Computed values

## ZrPtSi (F-43m), (110) surface, 8.6 Å film
PET-OMAD-S (machine-learned potential) results
surface energy: 2.1 J/m2

## Bi4PO4Cl (C2/m, no. 12)
SevenNet-l3i5 (machine-learned potential) results
bulk modulus: 45 GPa

## CuAl5 (P-3m1), neutral Cu vacancy, 48-atom cell
PBEsol results
DOS within ~0.4 eV of E_F: 0.374 states/eV per atom

## HgZnS2 (P3m1)
HSEsol results
computed widest DOS gap near the Fermi level E_F: 0.915 eV
computed energy separation between the highest filled and lowest empty states: 0.915 eV

## Zr4CN3 (Cmmm, no. 65)
PBE+SOC results
remark: doubtful: it includes the strain energy of another functional's geometry
formation energy: -1.6 eV atom⁻¹

## (010) TlBiCl4 surface (Cmmm, no. 65), t_film = 20.2 Å
PBEsol results
E_vac − E_CBM: 4.9 eV

## rock-salt ZrN (Fm-3m), (110) surface, 8.1 Å film
PBEsol results
average nearest-neighbor distance ⟨d_NN⟩: 2.177 Å
film thickness measured between the outermost atomic centers: 6.269 Å
shortest interatomic distance: 2.147 Å

## MgCdZnO3 (P3m1, no. 156), neutral cadmium monovacancy, 24-site supercell, all Δμ = 0 relative to the elemental phases
PBE+D3 results
remark: doubtful: it includes the strain energy of another functional's geometry
formation enthalpy: 4.2 eV

## Ga13C2, (0001)-oriented slab, film thickness ~12 Å
revPBE results
ionization energy: 3.5 eV

## (001) MnP-type tungsten phosphide surface (Pnma, no. 62), t_film = 9.3 Å
PBEsol results
work function φ: 4.9 eV

## TaWMoP3 (Cm, no. 8)
PBEsol results
lattice parameter a: 8.557 Å
cell parameter along the b axis: 3.234 Å
c-axis lattice parameter: 6.476 Å
∠(a, c) of the conventional cell: 101.2 degrees

## AlIn2GaAs2P2 (Cmm2, no. 35)
PBEsol+D3(BJ) results
enthalpy of mixing ΔH_mix from the P-42m end members AlIn2GaAs4 and AlIn2GaP4: 5.571 meV atom⁻¹

## GeSi2 (P3m1), (11-20) surface, 5.9 Å film, hydrogen-capped
PBE results
ionization energy: 4.6 eV

## HZO (HfZrO4) (Cmmm, no. 65)
HSE06@PBE results
computed energy gap: 5.6 eV

## CaMg4Hf (P-6m2, no. 187)
PBE results
lattice parameter a: 5.987 Å
c-axis lattice parameter: 9.535 Å

## 2H-WSe2 (P63/mmc), neutral W-on-Se antisite, 24-atom cell, W-rich
MACE-MPA-0 (machine-learned potential) results
remark: doubtful: it includes the strain energy of another functional's geometry
formation enthalpy: 3.8 eV